DFT results

compound & space group & method & cell parameter a [Å] & lattice parameter b [Å] & cell length c [Å] & density [g/cc] & average nearest-neighbor distance ⟨dNN⟩ [Å] & β angle of the conventional unit cell [°] \\
\hline
GeSn2N4 & Pm, no. 6 & GGA-PBEsol & 8.458 & 3.306 & 8.484 & 5.848 & 1.940 & 118.8 \\